{"formula": "TiWCoCu", "sg": "Pm", "xc": "r²SCAN", "E_f [eV atom⁻¹]": 0.05}
{"formula": "InGa5P2As4", "sg": "P3m1", "xc": "TPSSh", "theoretical direct gap Eg,dir [eV]": 0.802}